DFT results

Compound; Space group; System; Method; Remark; Net moment [μB per atom]
Pd2Co3Pt2Ni; No. 119; -; BEEF-vdW; -; 0.99
Ca2VO4; No. 139; -; HSE06 hybrid DFT; -; 0.14
Fe2CoNiB4; Pm; Amm2 order; DFT (PBEsol); doubtful: it relaxed to a cell whose proportions differ from the given one's by over 8%; 0.15
Ba2UMnS6; No. 225; +1.5% uniaxial strain along [110]; DFT (PBEsol); -; 0.50
AmO2; No. 225; +1.5% biaxial strain in the (001) plane; HSE06 hybrid DFT; -; 1.67
PdFeOTe; No. 59; spins 90° spiral; DFT (PBEsol); -; 0.00
Ti2FeIr2CuGa2; No. 115; -1% biaxial strain in the (001) plane; BEEF-vdW; -; 0.15
CsMnC3N3; No. 225; -0.75% uniaxial strain along [111]; r2SCAN meta-GGA; -; 0.12
Co5Ni4; No. 139; +2.25% shear strain between [001] and [110]; r2SCAN meta-GGA; -; 1.29
RhCo3Ag; No. 160; -; DFT (PBEsol); -; 1.14
Dy2SbO2; No. 139; -; DFT (PBEsol); -; 1.97
La2FeAlO6; No. 12; -; mBJ; -; 0.50
Sc4CoCu3; No. 123; -; WC; doubtful; 0.04
Sr2NiWO6; I4/m; -; r2SCAN meta-GGA; -; 0.20
Ba2Fe2O7; No. 227; -; r2SCAN meta-GGA; doubtful: the cells may be in different spin or electronic states, so their differences needn't come from the stated change; 0.60
ZrVS3Se; No. 6; +1.5% uniaxial strain along [010], other dimensions held; vdW-DF; -; 0.17